Calculated properties

| crystal | system | method | remark | share of the named motion in the band [%] |
|---|---|---|---|---|
| α-cristobalite SiO2(101) with a single-silanol density of 4.9 nm⁻² | band of the torsion of OH bonded to Si (one mode per cell) at the reacting site after the step O-SiMe3* + ZrCp(NMe2)3 → O-Zr(C5H5)(NMe2)2* + SiMe3(NMe2) (earlier: SiMe3(NMe2) binds at O-H and loses NMe2 as HNMe2), 1.6 nm² cell | r2SCAN+rVV10 | the product may have lower forms | 69 |